DFT results

Crystal, Symmetry, System, Theory, Remark, Result
VTe4, "P4/mcc, no. 124", in the TaTe4 lattice, r2SCAN, -, average DOS within approximately ±0.2 eV of the Fermi level 0.402 states/eV per atom
Ca4ZnIn, "P4/mmm, no. 123", -, optB88-vdW, -, average DOS within approximately ±0.2 eV of the Fermi level 0.765 states/eV per atom
RuRh4Ti5, P4/mmm, -, PBEsol+SOC, -, average DOS within approximately ±0.2 eV of the Fermi level 1.197 states/eV per atom
PtCuAl6, "P4/mmm, no. 123", -, PBEsol, -, average DOS within approximately ±0.2 eV of the Fermi level 0.393 states/eV per atom
Bi2Te3-type diindium tritelluride, -, under uniaxial strain of +1.5% in the [11-20] direction, HSE06+D3(BJ), -, average DOS within approximately ±0.2 eV of the Fermi level 0.164 states/eV per atom; elastic strain energy 1.404 meV/atom; applied uniaxial stress (σ > 0 for tension) 1.004 GPa
IrAg7, Fm-3m, "+3% biaxial strain in the (001) plane, other dimensions held", HSE06, -, "average DOS within approximately ±0.2 eV of the Fermi level 0.305 states/eV per atom; elastic strain energy 20.14 meV/atom; average in-plane normal stress (+ tensile, − compressive) 5.887 GPa"
Lu5In, "P4/mmm, no. 123", in the Y5In lattice, PBEsol, -, average DOS within approximately ±0.2 eV of the Fermi level 1.302 states/eV per atom
Hg2Ag3, C2/m, on the lattice of Au2Ag3, HSE06, -, average DOS within approximately ±0.2 eV of the Fermi level 0.225 states/eV per atom
Nb2SnSe6, "P-3m1, no. 164", -, mTASK, -, average DOS within approximately ±0.2 eV of the Fermi level 0.464 states/eV per atom
VWCuPt, "Pmmm, no. 47", -, WC, -, average DOS within approximately ±0.2 eV of the Fermi level 1.008 states/eV per atom; Fermi velocity averaged over the Fermi surface 3.456 10⁵ m/s
NiAs-type titanium(II) sulfide, -, "biaxially strained by -2.4% in the (10-10) plane, cell otherwise fixed", HISS, "doubtful: the average over energy may be far from the value at the Fermi level itself, and can even change the other way", average DOS within approximately ±0.2 eV of the Fermi level 0.298 states/eV per atom
Hf2Sn2O, P-3m1, -, HSE06, -, average DOS within approximately ±0.2 eV of the Fermi level 0.396 states/eV per atom
AlRuGa, "Cmcm, no. 63", in the MgRuGa lattice, WC, "doubtful: the average over energy may be far from the value at the Fermi level itself, and can even change the other way", average DOS within approximately ±0.2 eV of the Fermi level 0.385 states/eV per atom
SrCaAu2Zn, Imm2, -1% uniaxial strain along [001], r2SCAN, -, average DOS within approximately ±0.2 eV of the Fermi level 0.415 states/eV per atom; elastic strain energy 0.475 meV/atom; applied uniaxial stress (σ > 0 for tension) -0.597 GPa
ZrMo3CN3, P3m1, -, AM05, -, average DOS within approximately ±0.2 eV of the Fermi level 0.383 states/eV per atom
IrPtNiSi3, "R3m, no. 160", in the CoPtNiSi3 lattice, LDA, -, average DOS within approximately ±0.2 eV of the Fermi level 0.439 states/eV per atom